| crystal | space group | system | theory | remark | result |
|---|---|---|---|---|---|
| I-covered Cu(110) at a coverage of 11.2 I atoms/nm², starting from the clean surface | - | 0.72 nm^2 surface supercell | r2SCAN+rVV10 | a rebuilt layer, which a real surface needn't reach; this method missed its lab check on level shifts | Φ 5.60 eV; modification-induced work function change, ΔΦ 1.05 eV |
| C2H4 adsorbed on IrSi(011) with Si termination (axes b < a < c) | - | cell cross-section 1.57 nm^2 | rev-vdW-DF2 | a forced packing, past saturation | work function Φ at 6.4 nm⁻² 4.10 eV; average net Bader charge on each adsorbate at 6.4 nm^-2 -0.65 e; work function Φ at 7.6 nm⁻² 3.96 eV; average net Bader charge on each adsorbate at 7.6 nm^-2 -0.61 e |
| CN-covered Si-terminated ZrSi2(021) (c < a < b setting) | - | cell cross-section 0.92 nm^2 | rev-vdW-DF2 | the surface itself rearranges; may be far too high, as forms that rebuild the surface were set aside | work function Φ at 15.3 nm⁻² 7.08 eV; average net Bader charge on each adsorbate at 15.3 nm^-2 -1.82 e |
| Ru lattice-matched in-plane to an Au(100) substrate | - | 3-monolayer film | r2SCAN+rVV10 | - | Φ 4.62 eV; minimum interatomic distance between the first monolayer and substrate Au 2.83 angstrom; Bader charge q per atom, first atomic layer 0.16 e; magnitude of the Hirshfeld spin moment per top-layer atom 1.50 μB; d-band center of the top layer relative to the Fermi level -1.25 eV |
| rhodium | Fm-3m | free-standing 0.96 nm diameter [110] nanowire, 14 atoms per unit cell | r2SCAN | this method missed its lab check on elements' work functions; magnetic here, unlike the bulk, perhaps spuriously | work function Φ 4.74 eV |
| nitrogen adatom layer on (110)-oriented tetragonal-phase MoSi2 with Mo/Si surface termination | - | cell cross-section 1.25 nm^2 | rev-vdW-DF2 | the surface itself rearranges; lies above a mixture of thinner and denser layers in rev-vdW-DF2; may be far too high, as forms that rebuild the surface were set aside | work function Φ at 12.8 nm⁻² 5.58 eV; average net Bader charge on each adsorbate at 12.8 nm^-2 -1.97 e |
| atomic Ta adlayer on Si-terminated TaSi2(10-12) | - | cell cross-section 1.53 nm^2 | rev-vdW-DF2 | lies above a mixture of thinner and denser layers in rev-vdW-DF2 | work function Φ at 2.0 nm⁻² 4.20 eV; average net Bader charge on each adsorbate at 2.0 nm^-2 0.65 e |
| dimolybdenum nitride | I41/amd | free-standing 0.46 nm diameter [100] nanowire, modeled as a periodic Mo4N2 cell of 6 atoms | r2SCAN | this method missed its lab check on elements' work functions; magnetic here, unlike the bulk, perhaps spuriously | work function Φ 3.44 eV |
| CO(ads) on Mo(321) | - | cell cross-section 1.11 nm^2 | rev-vdW-DF2 | the surface itself rearranges; at best metastable in rev-vdW-DF2 | work function Φ at 17.1 nm⁻² 6.20 eV; average net Bader charge on each adsorbate at 17.1 nm^-2 -0.57 e |
| Pt | Fm-3m | free-standing 0.42 nm thick (110) film, 3 atomic layers | r2SCAN on rescaled PBEsol geometries | this method missed its lab check on elements' work functions | work function Φ 5.13 eV |
| bare TiC(100) slab | - | simulation cell cross-section 1.21 nm² | r2SCAN+rVV10 | - | Φ 4.50 eV |
| cobalt disilicide | Fm-3m | free-standing 1.84 nm thick (111) film, 18-atomic-layer slab, Si-terminated on both sides, unrelaxed spacing of 0.77 Å to the subsurface Co layer, ordered N adlayer of 8.2 atoms/nm² on the top surface | PBEsol on rescaled r2SCAN geometries | this method missed its lab check on elements' work functions | (Φ_top + Φ_bottom)/2 5.12 eV |
| NO(ads) on Ir(111) | - | cell cross-section 1.03 nm^2 | rev-vdW-DF2 | lies above a mixture of thinner and denser layers in rev-vdW-DF2 | work function Φ at 12.6 nm⁻² 5.90 eV; average net Bader charge on each adsorbate at 12.6 nm^-2 -0.36 e; work function Φ at 13.6 nm⁻² 5.39 eV; average net Bader charge on each adsorbate at 13.6 nm^-2 -0.30 e |
| C6H6* on Ru/Si-terminated RuSi(110) (CsCl-type) | - | cell cross-section 1.7 nm^2 | rev-vdW-DF2 | at best metastable in rev-vdW-DF2; a forced packing, past saturation | work function Φ at 2.9 nm⁻² 4.14 eV; average net Bader charge on each adsorbate at 2.9 nm^-2 -0.59 e |
| C6H6(ads) on tetragonal WSi2(112), Si termination | - | cell cross-section 1.66 nm^2 | rev-vdW-DF2 | - | work function Φ at 0.6 nm⁻² 4.34 eV; average net Bader charge on each adsorbate at 0.6 nm^-2 -1.00 e; work function Φ at 1.2 nm⁻² 4.21 eV; average net Bader charge on each adsorbate at 1.2 nm^-2 -1.02 e; work function Φ at 1.8 nm⁻² 4.19 eV; average net Bader charge on each adsorbate at 1.8 nm^-2 -1.02 e |
| nickel monoaluminide | Pm-3m | free-standing 0.74 nm thick (111) film, 9-atomic-layer slab, Al termination on both surfaces, ordered O overlayer adsorbed on the upper one at a coverage of 7.1 atoms/nm² | PBEsol on rescaled r2SCAN geometries | this method missed its lab check on elements' work functions | (Φ_top + Φ_bottom)/2 3.99 eV |
| rhodium silicide | P213 | free-standing 0.75 nm diameter [111] nanowire, modeled as a periodic Rh14Si14 cell of 28 atoms | r2SCAN | this method missed its lab check on elements' work functions; partly reconstructed from the ideal cut; counted from a Fermi level inside its gap | work function Φ 4.69 eV |
| one Cr atom on freestanding graphene with a single C vacancy surrounded by 3 substitutional N atoms in place of its rim atoms | - | adsorbed state, 71-atom supercell of the sheet | r2SCAN+rVV10 | - | work function on the adatom side of the sheet 3.31 eV |
| ruthenium aluminide | Pm-3m | free-standing 0.45 nm thick (100) film, 3 atomic layers, symmetric Al termination | PBEsol on rescaled r2SCAN geometries | this method missed its lab check on elements' work functions | work function Φ 3.61 eV |
| Co lattice-matched in-plane to an Au(110) substrate | - | 3-monolayer film | r2SCAN+rVV10 | two layers have merged into one denser, buckled layer | Φ 4.76 eV; minimum interatomic distance between the first monolayer and substrate Au 2.63 angstrom; Bader charge q per atom, first atomic layer 0.28 e; magnitude of the Hirshfeld spin moment per top-layer atom 2.08 μB; d-band center of the top layer relative to the Fermi level -1.90 eV |
| CH/Mo5Si3(110) adlayer system with Si termination | - | cell cross-section 1.01 nm^2 | rev-vdW-DF2 | - | work function Φ at 8.0 nm⁻² 4.21 eV; average net Bader charge on each adsorbate at 8.0 nm^-2 -1.49 e |
| F adsorbed at 7.9 nm⁻² on Ru(0001) bearing a 0.25 ML (2×2) adlayer of hcp-site O | - | 1.01 nm^2 surface supercell | RPBE//r2SCAN+rVV10 | r2SCAN+rVV10 missed its lab check on level shifts | Φ 6.91 eV; modification-induced work function change, ΔΦ 1.91 eV |
| Pd lattice-matched in-plane to an Os(0001) substrate | - | 2-monolayer film | r2SCAN+rVV10 | - | Φ 5.26 eV; minimum interatomic distance between the first monolayer and substrate Os 2.71 angstrom; Bader charge q per atom, first atomic layer -0.03 e; magnitude of the Hirshfeld spin moment per top-layer atom 0.00 μB; d-band center of the top layer relative to the Fermi level -1.89 eV |
| clean (100) surface of cubic TaN after uptake of 2.6 Cl atoms/nm² | - | 0.77 nm^2 surface supercell | RPBE//r2SCAN+rVV10 | the starting surface has a lower form | Φ 4.74 eV; modification-induced work function change, ΔΦ 1.80 eV |
| initially bare Pd(111), after adsorbing 1.3 H per nm² | - | 0.79 nm² cell | RPBE//r2SCAN+rVV10 | its electronic state is in doubt; r2SCAN+rVV10 missed its lab check on level shifts; r2SCAN+rVV10's magnetism here may be an artefact | Φ 5.05 eV; modification-induced work function change, ΔΦ 0.03 eV |
| nickel monosilicide | Pnma | free-standing 0.84 nm thick (001) film, 12-atomic-layer slab, Si-terminated on both sides, unrelaxed spacing of 0.59 Å to the subsurface Ni layer, ordered Cl adlayer of 5.9 atoms/nm² on the top surface | PBEsol on rescaled r2SCAN geometries | this method missed its lab check on elements' work functions | (Φ_top + Φ_bottom)/2 4.82 eV |
| tungsten | Im-3m | free-standing 0.62 nm diameter [100] nanowire, 6 atoms per unit cell | RPBE on rescaled r2SCAN geometries | this method missed its lab check on elements' work functions | work function Φ 3.85 eV |
| copper dialuminide | I4/mcm | free-standing 1.91 nm diameter [001] nanowire, modeled as a periodic Al64Cu32 cell of 96 atoms | r2SCAN | this method missed its lab check on elements' work functions | work function Φ 4.39 eV |
| NH2 adlayer on the Al/Ir-terminated IrAl(110) surface | - | cell cross-section 1.02 nm^2 | rev-vdW-DF2 | - | work function Φ at 7.8 nm⁻² 2.93 eV; average net Bader charge on each adsorbate at 7.8 nm^-2 -0.63 e; work function Φ at 8.8 nm⁻² 3.15 eV; average net Bader charge on each adsorbate at 8.8 nm^-2 -0.64 e |
| Ir lattice-matched in-plane to an Ru(0001) substrate | - | 1 ML coverage | r2SCAN+rVV10 | - | Φ 5.54 eV; minimum interatomic distance between the first monolayer and substrate Ru 2.64 angstrom; Bader charge q per atom, first atomic layer -0.18 e; magnitude of the Hirshfeld spin moment per top-layer atom 0.00 μB; d-band center of the top layer relative to the Fermi level -2.36 eV |
| an adlayer of CH3O on Co/Si-terminated CoSi(100) | - | 1.17 nm² cell | rev-vdW-DF2 | the surface itself rearranges; at best metastable in rev-vdW-DF2 | work function Φ at 8.5 nm⁻² 3.32 eV; average net Bader charge on each adsorbate at 8.5 nm^-2 -0.79 e; work function Φ at 10.2 nm⁻² 3.10 eV; average net Bader charge on each adsorbate at 10.2 nm^-2 -0.79 e; work function Φ at 11.1 nm⁻² 3.00 eV; average net Bader charge on each adsorbate at 11.1 nm^-2 -0.80 e |
| Cl-covered Ag(100) at a coverage of 3.0 Cl atoms/nm², starting from the clean surface | - | 1.33 nm^2 surface supercell | r2SCAN+rVV10 | this method missed its lab check on level shifts | Φ 5.20 eV; modification-induced work function change, ΔΦ 0.92 eV |